Simulation summary

perovskite SrTiO3 with 1 Al for Ti and 1 Nb for Ti in 8 formula units, lowest arrangement found, stress-free, space group Pm by HSE06 on r2SCAN+rVV10 geometries (remark: not checked against measurements) => computed band gap 3.38 eV
gaseous SbH2(tBu), name: (tert-butyl)dihydridoantimony by B2GP-PLYP-D3(BJ)//ωB97X-D3(BJ) (remark: not checked against measurements) => vertical ionization energy 8.64 eV, adiabatic ionization energy 8.15 eV
hydroxylated (001) surface of monoclinic HfO2, bearing 7.6 bridging OH groups per square nanometre, reaction O-H* + Sn(NMe2)4 → O-Sn(NMe2)3* + HNMe2 (first ligand exchange), 1.06 nm² simulation cell by r2SCAN+rVV10 (remark: crowded by its periodic images) => Bader charge of the reacting H atom at the transition state 0.58 e, Bader charge of the reacting Sn atom at the transition state 2.23 e, Bader charge of the reacting N atom at the transition state -1.19 e
CH3CHNCH3* dissociation to CH3CNCH3* + H* over the Ru/Si-terminated CsCl-type RuSi(110) slab by harmonic transition-state theory on rev-vdW-DF2 (remark: this method missed its lab check on barriers) => log10 of the forward rate constant in s⁻¹ (200 °C) 9.1, log10 of the forward rate constant in s⁻¹ (300 °C) 9.6, log10 of the forward rate constant in s⁻¹ (400 °C) 10.1, log10 of the backward rate constant in s⁻¹ (300 °C, per site at unit coverages) 7.7, log10 of the reaction probability per collision from the gas (300 °C) 0.0
molybdenum phosphide (MoP) (No. 187), freestanding (11-20) thin film (t = 1.13 nm), at 300 K, for charge transport in the [1-100] direction in a slab of 7 atomic planes by RPBE on rescaled r2SCAN geometries (remark: not checked against measurements; functionals differ widely on its moments; very sensitive to the Fermi level) => ballistic conductance per width 3.21 G₀/nm, ballistic conductance per cross-sectional area 0.218 ×10¹⁵ S/m², ratio to the bulk's ballistic conductance per area 0.365, ratio to the bulk's conductivity (at the same constant relaxation time) 0.123
silicon-I, Zr interstitial, charge +1, spin 3/2, about Td symmetry, nucleus: Zr with 10 Si at 2.52 to 2.81 Å, part of the defect and with the most spin by PBEsol on HSE06 geometries (remark: hardly checked against measurements for such a metal; much of the isotropic part may be the PAW potential's error; the isotropic part is numerically unsure by about 3 MHz; the orbital term is left out, and may be large; the isotropic part lacks core polarization) => isotropic ⁹¹Zr hyperfine coupling a 14.2 MHz
surface reaction SiH2F2_ads → SiHF2_ads + H_ads on CoSi(100), Co/Si termination by optB88-vdW//rev-vdW-DF2 (remark: not checked against measurements) => reaction energy (each species adsorbed separately) -0.07 eV
gas-phase dissociative electron attachment e⁻ + Hf(MeCp)(NMe2)3 → Hf(MeCp)(NMe2)2 + NMe2⁻ by PBE0-D3(BJ)//ωB97X-D3(BJ) (remark: not checked against measurements) => thermochemical threshold energy at 0 K 3.34 eV
β-Si3N4 (0001) surface without adsorbates, C atom (in C2H3O; bonded to O and C, and to N of the surface) of reacted acetic acid (split into C2H3O (on N and Si) and OH (on Si)), surface concentration Γ = 0.67 nm⁻² by r2SCAN+rVV10 (remark: the surface is metastable, as it has a lower form; other products may be lower) => bond length C-O 1.29 Å, bond length C-C 1.48 Å, bond length C-N (to the surface) 1.33 Å, height above the adsorbate-free surface's top heavy atom 0.9 Å
TiN(111), with a full layer of F in the places of the next N, surface Ti atom (bonded to 6 N; 3.6 Å below the surface's top heavy atom; one of 12 alike) by r2SCAN+rVV10 (remark: an idealized termination) => shortest bond length Ti-N 2.11 Å, longest bond length Ti-N 2.13 Å
C2H2 adsorbed on a bare NiSi(010) slab, Pnma convention with the shortest lattice constant along b, molecularly adsorbed at 0.89 per nm² by vdW-DF2 (remark: the thin slab distorts; the surface is metastable, as it has a lower form) => shortest bond from adsorbate C to surface Si 1.89 Å
a-SiO2 with a surface OH coverage of 4.1 per nm², reaction O-[C4H12NSi]* + RuCp2 → O-Ru(C5H5)* + [C4H12NSi]C5H5 (RuCp2 = bis(cyclopentadienyl)ruthenium) at a full inhibitor layer of bis(dimethylamino)dimethylsilane (bound by SiMe2(NMe2)2 + H* → SiC4H12N* + C2H7N; 2.1 per nm²), less one molecule per cell,, 1.45 nm² surface unit cell, gas-phase pressure of 10 Pa by transition-state theory on ωB97M-V//r2SCAN+rVV10 (remark: not checked against measurements; a higher saddle may lie on the way; from a constrained structure, not a true saddle; one patch of a glass that a learned potential made; the reference layer relaxed to a lower form; the slab has a lower form; with estimated vibrations) => log10 of the net rate per site in s⁻¹, ignoring competing reactions (150 °C) -37.7, log10 of the net rate per site in s⁻¹, ignoring competing reactions (250 °C) -30.7, log10 of the net rate per site in s⁻¹, ignoring competing reactions (350 °C) -25.9
the reaction HCN* → CN* + H* on N-terminated ε-TaN(10-11) by harmonic transition-state theory on r2SCAN+rVV10//rev-vdW-DF2 (remark: the same calculation in rev-vdW-DF2 missed its lab check on barriers) => log10 of the forward rate constant in s⁻¹ (200 °C) 2.5, log10 of the forward rate constant in s⁻¹ (300 °C) 4.4, log10 of the forward rate constant in s⁻¹ (400 °C) 5.8, log10 of the backward rate constant in s⁻¹ (300 °C, per site at unit coverages) 3.9, log10 of the reaction probability per collision from the gas (300 °C) 0.0
molybdenum (Mo) (No. 229), interstitial P diffusion by PBEsol + harmonic transition-state theory on rescaled r2SCAN geometries and vibrations (remark: not checked against measurements; the barrier differs much at the rougher settings that chose the path; most of the impurity would be trapped at vacancies, so a measured diffusivity would be lower) => log10 of the diffusivity in m²/s (100 °C) -10.7, log10 of the diffusivity in m²/s (400 °C) -9.2, log10 of the diffusivity in m²/s (800 °C) -8.5, activation energy of diffusion (Arrhenius slope at 400 °C) 0.25 eV, log10 of the diffusion prefactor D0 in m²/s (400 °C) -7.3
Ge(100)-(2×1), with one OH and one H on each dimer, and every OH on the same side of the row, band of the O-H stretch of OH bonded to Ge (one mode per cell) at the reacting site after the step O-H* + SiMe3(NMe2) → O-SiMe3* + HNMe2, 1.3 nm² cell by PBEsol (remark: the product may have lower forms) => harmonic wavenumber 3677 cm-1
an O vacancy in amorphous Ga2O3, 180-atom sample no. 6, Fermi level at the conduction band minimum, against ½O2 by HISS (remark: a learned potential made the glass; not checked against measurements; corrected for the glass's own relaxation) => formation energy at the most stable site (charge +2) 4.61 eV
hydrogen-covered GaN(0001), reaction H* + H* → H2(g) (recombinative desorption) at two neighbouring top atoms (Al-H and Ga-H), H on 3 of every 4 surface atoms, 1.05 nm² slab cell by transition-state theory on rev-vdW-DF2//r2SCAN+rVV10 (remark: r2SCAN+rVV10 missed its lab check on barriers; the products lie above the transition state) => log10 of the rate constant of crossing the barrier in s⁻¹ (700 °C) 4.5, log10 of the rate constant of crossing the barrier in s⁻¹ (900 °C) 6.1, log10 of the rate constant of crossing the barrier in s⁻¹ (1100 °C) 7.2
aqueous cleavage of the Ti-N bond of Ti(OOH)(OH)2-NHTi(OH)3 (a cluster model of titanium nitride in peroxide) by F⁻, 3 extra explicit H2O, [etchant] = 1 M, incoming ligand coordinates to the metal first by PBE0-D3(BJ)/SMD//B3LYP-D4 (remark: this method missed its lab check; the change with temperature is unreliable; the metal has fewer neighbors than in many solids, so may react far more easily than its film; the metal may hold too few waters; ωB97M-V's barriers on metals are below measured ones; forms with a further bridge, which can be much lower, were left out) => log10 of the Eyring rate per bond in s⁻¹ (80 °C, 1 mol/L of etchant) 5.3
gas-phase dissociative ionization e⁻ + Nb(NtBu)H2 → NbH2 + NtBu⁺ (rearranged) + 2 e⁻ by ωB97M-V//ωB97X-D3(BJ) (remark: not checked against measurements; unsure, as CCSD(T) disagrees) => thermochemical threshold energy at 0 K 11.53 eV
wurtzite ZnO:Mg with 50% cation substitution and Mg columns running along the c axis, stress: 0, cell: Zn24Mg24O48, polarization switching: homogeneous, path: via layered hexagonal by r2SCAN+rVV10 => spontaneous polarization (half the charge switched along c) 80.8 μC/cm², mean travel of the anions relative to the cations 1.178 Å, effective charge of an anion over its travel -2.01 e
Si0.5Ge0.5(100)-(2×1), with one Cl on each dimer atom, etch step (*Ge)2(*GeCl)SiCl + HCl(g) → (*Ge)(*GeCl)SiCl2 + *GeH (HCl breaking the Si-Ge back bond), at the Si that starts bonded to Cl at 2.04, Ge at 2.38, Ge at 2.39 and Ge at 2.46 Å, whose 2.38 Å bond breaks, 1.22 nm² cell by rev-vdW-DF2//r2SCAN+rVV10 (remark: not checked against measurements; one random arrangement of the alloy) => adsorption energy before reaction (negative if bound) -0.16 eV, reaction energy (from the separated reactants to the product) 0.29 eV, reaction energy (from the separated reactants to the product, at the best site found) 0.05 eV
amorphous Ga-Zn mixed oxide with a molar Ga-to-Zn ratio of 5:1, Ga atom (bonded to 4 O; to 5 O without the defect; 3.82 Å from the defect) at interstitial H (charge -1; as H on metal; nearest metals Ga at 1.5 Å, Ga at 1.8 Å, Ga at 3.0 Å, Ga at 3.1 Å and Ga at 3.2 Å) by r2SCAN (remark: such values missed their lab check; a learned potential made the glass; usually not the lowest form at this charge) => quadrupole coupling C_Q of ⁷¹Ga 14.8 MHz, field-gradient asymmetry η 0.31
amorphous InGaZnO_x (In/Ga/Zn molar ratio 2/2/1), O atom (bonded to 3 Ga at 1.82 to 1.91 Å), pristine, quenched model 5 by LAK on r2SCAN geometries (remark: such values missed their lab check; a learned potential made the glass; the sign means little, as η is near 1) => quadrupole coupling C_Q of ¹⁷O -2.40 MHz
aqueous [Bi(C2H8NO)(OH)(H2O)5]³⁺, distorted pentagonal bipyramidal, singlet, ligand bound by 1 alcohol OH, protonated at amine N and coordinated alcohol O; ligand, in any protonation state: ethanolamine by B3LYP-D4/C-PCM with no outer waters => highest harmonic wavenumber 3842 cm-1